{"compound": "SrPdP", "space_group": "Amm2", "method": "DFT (r2SCAN)", "enthalpy of formation [eV per atom]": -1.12}
{"compound": "Fe4Pt3Cu2", "space_group": "C2/m", "method": "PET-OMat-S (machine-learned potential)", "enthalpy of formation [eV per atom]": -0.11}
{"compound": "Li4BaAs2", "space_group": "R-3m", "method": "hybrid DFT (HSE06)", "enthalpy of formation [eV per atom]": -0.96}
{"compound": "Y5Sc4Rh4", "space_group": "I4/m", "method": "DFT (r2SCAN)", "enthalpy of formation [eV per atom]": -0.64}
{"compound": "Fe3Co3Pt2", "space_group": "Fmmm", "method": "DFT (r2SCAN)", "remark": "doubtful: it relaxed to a cell whose proportions differ from the given one's by over 8%", "enthalpy of formation [eV per atom]": -0.19}
{"compound": "TaTe2 (tantalum ditelluride)", "space_group": "R3m", "system": "freestanding sheet, 1L", "method": "rVV10", "enthalpy of formation [eV per atom]": -0.12}
{"compound": "IrSnS4", "space_group": "P2/m", "method": "optB88-vdW", "remark": "doubtful: it includes the strain energy of another functional's geometry", "enthalpy of formation [eV per atom]": -0.53}
{"compound": "BaTlAs", "space_group": "P3m1", "method": "PET-OMat-S (machine-learned potential)", "enthalpy of formation [eV per atom]": -0.69}
{"compound": "PbHfO3 (lead hafnate)", "space_group": "R-3c", "method": "MACE-MPA-0 (machine-learned potential)", "enthalpy of formation [eV per atom]": -2.73}
{"compound": "Pb4Sn2Mg2Te3S5", "space_group": "P1", "method": "hybrid DFT (HSE06)", "enthalpy of formation [eV per atom]": -0.60}
{"compound": "Zr2BrCl3I4", "space_group": "P1", "method": "PET-OMat-S+D3(BJ) (machine-learned potential)", "enthalpy of formation [eV per atom]": -1.62}
{"compound": "Bi5SbS2Te7", "space_group": "Cm", "system": "sheet, 1 layer", "method": "rVV10", "enthalpy of formation [eV per atom]": -0.16}
{"compound": "Co2MoSi3", "space_group": "R3m", "method": "optB86b-vdW", "remark": "doubtful: it includes the strain energy of another functional's geometry", "enthalpy of formation [eV per atom]": -0.39}
{"compound": "ZrTi4Fe5", "space_group": "P4/mmm", "method": "DFT (PBEsol)", "enthalpy of formation [eV per atom]": -0.40}
{"compound": "MoMnFeAl", "space_group": "F-43m", "method": "rMS-RPBEl", "remark": "doubtful: it includes the strain energy of another functional's geometry", "enthalpy of formation [eV per atom]": -0.21}
{"compound": "Sc4ZrAg5", "space_group": "P4/mmm", "method": "r2SCAN+D3(BJ)-ATM", "enthalpy of formation [eV per atom]": -0.21}